DFT results

Within PET-OMat-S (machine-learned potential), CsPbCO<sub>3</sub>F in P-6m2 (+1.5% biaxial strain in the (0001) plane) is found to have a lowest ω<sub>opt</sub>(Γ) (< 0 if imaginary) of -34.29 cm⁻¹.
Ta<sub>2</sub>TiIr in Fm-3m was studied in r²SCAN, where its lowest ω<sub>opt</sub>(Γ) (< 0 if imaginary) equals 150.4 cm⁻¹.
Li<sub>2</sub>TlSbBr<sub>6</sub> in R-3 was studied in HSE, where its lowest ω<sub>opt</sub>(Γ) (< 0 if imaginary) equals 27.29 cm⁻¹.
Within GGA-PBEsol, CdZn<sub>6</sub>S<sub>7</sub> in R3m is found to have a lowest ω<sub>opt</sub>(Γ) (< 0 if imaginary) of 31.86 cm⁻¹, an average electronic part of the relative permittivity of 6.173, a mean κ<sub>lat</sub> (T = 300 K) of 13.63 W m-1 K-1, a κ<sub>lat</sub> ⊥ c at 300 K of 15.40 W m-1 K-1, a lattice thermal conductivity parallel to c (300 K) of 10.11 W m-1 K-1 and a κ<sub>l</sub>,avg (300 K, no isotope scattering) of 14.72 W m-1 K-1.
Within GGA-PBEsol, Rb<sub>2</sub>KTlCl<sub>4</sub> in P2/m is found to have a lowest ω<sub>opt</sub>(Γ) (< 0 if imaginary) of 37.02 cm⁻¹, an average electronic part of the relative permittivity of 2.811 and a n<sub>avg</sub> (long-wavelength limit, mean over directions) of 1.677.
Within PET-OMat-S (machine-learned potential), Ca<sub>4</sub>La<sub>4</sub>IrRu in I4/mmm (+1% biaxial strain in the (001) plane) is found to have a lowest ω<sub>opt</sub>(Γ) (< 0 if imaginary) of -34.30 cm⁻¹.
Within GGA-PBEsol, MgRhZn in Amm2 (+3% biaxial strain in the (100) plane) is found to have a lowest ω<sub>opt</sub>(Γ) (< 0 if imaginary) of 87.56 cm⁻¹.
Within r2SCAN+D3(BJ), K<sub>3</sub>CuO<sub>2</sub> in Ibam is found to have a lowest ω<sub>opt</sub>(Γ) (< 0 if imaginary) of 36.21 cm⁻¹, an average electronic part of the relative permittivity of 3.337 and a n<sub>avg</sub> (long-wavelength limit, mean over directions) of 1.827.
Within r²SCAN, TaNb<sub>5</sub>Fe<sub>2</sub> in I4/mmm is found to have a lowest ω<sub>opt</sub>(Γ) (< 0 if imaginary) of 131.6 cm⁻¹.
Within GGA-PBEsol, Ba<sub>4</sub>AsP in P4/mmm is found to have a lowest ω<sub>opt</sub>(Γ) (< 0 if imaginary) of 40.11 cm⁻¹, a basal-plane ρ<sub>e</sub>-ph at 300 K of 72.02 uOhm cm, a phonon-limited electrical resistivity ρ<sub>c</sub> at 300 K of 74.65 uOhm cm, a λ of 0.406 and an electron mean free path at 300 K of 3.882 nm.
CoRh<sub>2</sub>Pd in I-4m2 was studied in SevenNet-l3i5 (machine-learned potential), where its lowest ω<sub>opt</sub>(Γ) (< 0 if imaginary) equals 85.91 cm⁻¹.
In<sub>4</sub>As<sub>3</sub>Bi in P-43m was studied in MACE-MPA-0 (machine-learned potential), where its lowest ω<sub>opt</sub>(Γ) (< 0 if imaginary) equals 42.40 cm⁻¹.
Within GGA-PBEsol, LiAgSc<sub>2</sub>Se<sub>3</sub>Te in P1 is found to have a lowest ω<sub>opt</sub>(Γ) (< 0 if imaginary) of 31.37 cm⁻¹, an average electronic part of the relative permittivity of 6.750 and a n<sub>avg</sub> (long-wavelength limit, mean over directions) of 2.598.
Within GGA-PBEsol, Ag<sub>2</sub>Sc<sub>2</sub>S<sub>3</sub>Se in C2 (-1% biaxial strain in the (001) plane) is found to have a lowest ω<sub>opt</sub>(Γ) (< 0 if imaginary) of 12.83 cm⁻¹, an average electronic part of the relative permittivity of 7.177 and a n<sub>avg</sub> (long-wavelength limit, mean over directions) of 2.679.
Within PBEsol+D3, In<sub>4</sub>P<sub>2</sub>BiSb in P-4m2 is found to have a lowest ω<sub>opt</sub>(Γ) (< 0 if imaginary) of 23.94 cm⁻¹.
MnNb2O6 in C2/m was studied in CHGNet 0.3.0 (machine-learned potential), where its lowest ω<sub>opt</sub>(Γ) (< 0 if imaginary) equals -68.40 cm⁻¹.
MgCd<sub>3</sub>Te<sub>4</sub> in Pmm2 (+2.4% shear strain between [001] and [010]) was studied in HSE, where its lowest ω<sub>opt</sub>(Γ) (< 0 if imaginary) equals 35.22 cm⁻¹.
V<sub>2</sub>Re in P-3m1 was studied in PET-MAD-S 1.6 (machine-learned potential), where its lowest ω<sub>opt</sub>(Γ) (< 0 if imaginary) equals 192.4 cm⁻¹.
Within SevenNet-0 (machine-learned potential), Pb<sub>2</sub>IrO<sub>3</sub> in Immm is found to have a lowest ω<sub>opt</sub>(Γ) (< 0 if imaginary) of -68.32 cm⁻¹.
Within r²SCAN, V5Pd in Cmmm (at 1.5 GPa) is found to have a lowest ω<sub>opt</sub>(Γ) (< 0 if imaginary) of 145.6 cm⁻¹.
Within r²SCAN, NaICl in P1 is found to have a lowest ω<sub>opt</sub>(Γ) (< 0 if imaginary) of 21.39 cm⁻¹, an average electronic part of the relative permittivity of 3.341 and a n<sub>avg</sub> (long-wavelength limit, mean over directions) of 1.828.
AuPd3In2 in Amm2 was studied in GGA-PBEsol, where its lowest ω<sub>opt</sub>(Γ) (< 0 if imaginary) equals 44.06 cm⁻¹, its λ equals 0.244 and its electron mean free path at 300 K equals 15.22 nm.
Within r²SCAN, Sc2TiPt3 in Immm is found to have a lowest ω<sub>opt</sub>(Γ) (< 0 if imaginary) of 65.45 cm⁻¹.
AsAt<sub>3</sub> in R-3 (at 3 GPa) was studied in r2SCAN+D3(BJ), where its lowest ω<sub>opt</sub>(Γ) (< 0 if imaginary) equals 39.01 cm⁻¹.